Calculated properties

DFT (r2SCAN) gives Hf$_6$V$_2$Ge (space group Amm2) a magnetic moment per atom of 0.00 μ_B/atom.

DFT (r2SCAN) predicts that Mn$_4$RhIr (space group P4/mmm) has a magnetic moment per atom of 0.01 μ_B/atom.

DFT (r2SCAN) gives HfTiC (space group P4/mmm) a magnetic moment per atom of 0.00 μ_B/atom.

DFT (r2SCAN) predicts that orthorhombic ErFe₃N₄ (space group Amm2) (remark: 4f moments left out) has a magnetic moment per atom of 0.00 μ_B/atom.

DFT (r2SCAN) predicts that TiSi3 (space group P21/c) has a magnetic moment per atom of 0.00 μ_B/atom.

r2SCAN+rVV10 gives BiAsTeSe$_2$ (space group R3m) a magnetic moment per atom of 0.00 μ_B/atom.

r2SCAN+rVV10 predicts that HgNbSe$_3$ (space group P4/nmm) has a magnetic moment per atom of 0.00 μ_B/atom.

DFT (r2SCAN) predicts that NaHgAs (space group Pnma) has a magnetic moment per atom of 0.00 μ_B/atom.